| formula | case | theory | remark | Rice-Wang ΔW_sep per solute, most favorable free-surface site on either side of the fracture (< 0 embrittling) [eV] |
|---|---|---|---|---|
| aluminum at the Σ5 (001) twist grain boundary in face-centered cubic rhodium | one solute atom per 0.72 nm² | RPBE | only its sign in r2SCAN was checked against measurements | 0.00 |